Calculated properties

With GGA-PBE, we obtain for the S_{Br} defect (site 2 of 2) in Li3Cl2Br (P3m1) (site fraction 1/8) a lattice constant a of 3.992 Å, a lattice constant c of 19.50 Å, a mean distance from the doped site to its 4 nearest neighbours of 2.462 Å and a change in volume per atom of -0.700 %.
Calculations on the neutral Ga_{In} defect (site 2 of 2) in In2GaAlN4 (P3m1) (32-atom cell, chemical potentials of the pure elements) with PBEsol+D3 (remark: doubtful: it includes the strain energy of another functional's geometry) yield a formation energy of -1.17 eV.
Calculations on the neutral V_{Al} defect (site 1 of 3) in D023 zirconium trialuminide (in the aluminum-rich limit, using a cell of 40 atoms) with GGA-PBEsol yield a formation energy of 2.07 eV.
Calculations on the C_{N} defect in alpha-LiH2N (C doping level: 25%) with HSE06@PBE yield a calculated widest gap near the Fermi level of 2.864 eV, a calculated gap between filled and empty levels of 2.864 eV, a net spin moment of the cell of 1 μB and a largest spin moment on one atom of 0.255 μB.
With MACE-MPA-0 (machine-learned potential), we obtain for Sr substituting for Ba in BaB6 (Pm-3m) (1 in 4) a substitution energy of -0.24 eV.
As measured, Ag (Fm-3m) has a mean surface energy of 1.14 J/m² (crystal-vapor). With EAM (force field), we obtain for the (001) face of elemental silver (Fm-3m) (d_slab = 8.2 Å) a surface energy of 0.70 J/m².
With optB88-vdW, we obtain for a 2D slab of HfZrSe3Te (P2_1/m) (2-layer slab) a work function of 5.25 eV.
With GGA-PBE, we obtain for the Sb_{Ge} defect in Si3GeC4 (P-43m) (site fraction 1/4) (remark: doubtful) a substitution energy of 3.06 eV.
With GGA-PBE, we obtain for Al2PSb (Cm) a volume of 25.1 Å³ per atom.
With GGA-PBEsol, we obtain for the (110) face of nickel disilicide (Fm-3m) (d_slab = 9.6 Å) (remark: doubtful: it includes the strain energy of another functional's geometry) a surface energy of 1.44 J/m².
With r²SCAN+D3(BJ), we obtain for the Se_{As} defect (site 5 of 6) in In5AlAs6 (Cm) (site fraction 1/18) a calculated widest gap near the Fermi level of 0.390 eV and a calculated gap between filled and empty levels of 0.000 eV.
With GGA-PBEsol, we obtain for the (100) surface of TiMoSi2 (P21/m) (9.7 Å film) a surface energy of 1.85 J/m².